r²SCAN predicts that VMn₃Co₄ in Im3̄m, no. 229 has a signed spin polarisation of the current (majority +, minority −) of 70 %, a minimum plasma frequency over all directions of 3.26 eV, a ħω_p (largest principal component) of 3.26 eV, a ρ0λ of 20.8 10⁻¹⁶ Ω m², a best-axis resistivity scaling figure of merit ρ0 × λ of 20.8 10⁻¹⁶ Ω m² and a worst-axis ρλ product of 20.8 10⁻¹⁶ Ω m². r²SCAN gives Ru₅Al₇Si in I4mm, no. 107 a signed spin polarisation of the current (majority +, minority −) of 0.00 %, a minimum plasma frequency over all directions of 1.01 eV, a ħω_p (largest principal component) of 3.08 eV, a ρ0λ of 35.1 10⁻¹⁶ Ω m², a best-axis resistivity scaling figure of merit ρ0 × λ of 24.8 10⁻¹⁶ Ω m² and a worst-axis ρλ product of 208.9 10⁻¹⁶ Ω m². r²SCAN gives LuSc₃Al₈ in R3m, no. 160 a signed spin polarisation of the current (majority +, minority −) of 0.00 %, a minimum plasma frequency over all directions of 3.93 eV, a ħω_p (largest principal component) of 4.04 eV, a ρ0λ of 14.7 10⁻¹⁶ Ω m², a best-axis resistivity scaling figure of merit ρ0 × λ of 14.4 10⁻¹⁶ Ω m² and a worst-axis ρλ product of 15.3 10⁻¹⁶ Ω m². r²SCAN gives Co₃Al₂Si in P3̄m1, no. 164 a signed spin polarisation of the current (majority +, minority −) of 46 %, a minimum plasma frequency over all directions of 5.36 eV, a ħω_p (largest principal component) of 5.48 eV, a ρ0λ of 10.8 10⁻¹⁶ Ω m², a best-axis resistivity scaling figure of merit ρ0 × λ of 10.6 10⁻¹⁶ Ω m² and a worst-axis ρλ product of 11.3 10⁻¹⁶ Ω m². r²SCAN gives Heusler Co₂MnSi in Fm3̄m, no. 225 a signed spin polarisation of the current (majority +, minority −) of 100 %, a minimum plasma frequency over all directions of 4.86 eV, a ħω_p (largest principal component) of 4.86 eV, a ρ0λ of 12.7 10⁻¹⁶ Ω m², a best-axis resistivity scaling figure of merit ρ0 × λ of 12.7 10⁻¹⁶ Ω m² and a worst-axis ρλ product of 12.7 10⁻¹⁶ Ω m². r²SCAN predicts that Co₄GaAl₃ in Im3̄m, no. 229 has a signed spin polarisation of the current (majority +, minority −) of 0.00 %, a minimum plasma frequency over all directions of 4.25 eV, a ħω_p (largest principal component) of 4.25 eV, a ρ0λ of 19.1 10⁻¹⁶ Ω m², a best-axis resistivity scaling figure of merit ρ0 × λ of 19.1 10⁻¹⁶ Ω m² and a worst-axis ρλ product of 19.1 10⁻¹⁶ Ω m². r²SCAN gives LuNi in Pnma, no. 62 a signed spin polarisation of the current (majority +, minority −) of 0.00 %, a minimum plasma frequency over all directions of 3.05 eV, a ħω_p (largest principal component) of 4.65 eV, a ρ0λ of 14.0 10⁻¹⁶ Ω m², a best-axis resistivity scaling figure of merit ρ0 × λ of 10.5 10⁻¹⁶ Ω m² and a worst-axis ρλ product of 24.4 10⁻¹⁶ Ω m². r²SCAN predicts that WRe₂Rh₃ in Pmma, no. 51 has a signed spin polarisation of the current (majority +, minority −) of 0.00 %, a minimum plasma frequency over all directions of 4.67 eV, a ħω_p (largest principal component) of 5.88 eV, a ρ0λ of 10.3 10⁻¹⁶ Ω m², a best-axis resistivity scaling figure of merit ρ0 × λ of 9.0 10⁻¹⁶ Ω m² and a worst-axis ρλ product of 14.0 10⁻¹⁶ Ω m². r²SCAN predicts that ZrNi5 in P6/mmm has a signed spin polarisation of the current (majority +, minority −) of 2 %, a minimum plasma frequency over all directions of 3.86 eV, a ħω_p (largest principal component) of 4.61 eV, a ρ0λ of 10.1 10⁻¹⁶ Ω m², a best-axis resistivity scaling figure of merit ρ0 × λ of 7.9 10⁻¹⁶ Ω m² and a worst-axis ρλ product of 11.7 10⁻¹⁶ Ω m². r²SCAN gives MoBe₂ in I4/mmm, no. 139 a signed spin polarisation of the current (majority +, minority −) of 0.00 %, a minimum plasma frequency over all directions of 4.64 eV, a ħω_p (largest principal component) of 6.48 eV, a ρ0λ of 9.5 10⁻¹⁶ Ω m², a best-axis resistivity scaling figure of merit ρ0 × λ of 8.2 10⁻¹⁶ Ω m² and a worst-axis ρλ product of 14.5 10⁻¹⁶ Ω m². r²SCAN gives Ta₃VNi₂ in Fmm2, no. 42 a signed spin polarisation of the current (majority +, minority −) of 0.00 %, a minimum plasma frequency over all directions of 2.33 eV, a ħω_p (largest principal component) of 3.48 eV, a ρ0λ of 14.0 10⁻¹⁶ Ω m², a best-axis resistivity scaling figure of merit ρ0 × λ of 10.0 10⁻¹⁶ Ω m² and a worst-axis ρλ product of 20.7 10⁻¹⁶ Ω m². r²SCAN predicts that Ru₂AlSi in Fm3̄m, no. 225 has a signed spin polarisation of the current (majority +, minority −) of 0.00 %, a minimum plasma frequency over all directions of 6.69 eV, a ħω_p (largest principal component) of 6.69 eV, a ρ0λ of 9.3 10⁻¹⁶ Ω m², a best-axis resistivity scaling figure of merit ρ0 × λ of 9.3 10⁻¹⁶ Ω m² and a worst-axis ρλ product of 9.3 10⁻¹⁶ Ω m².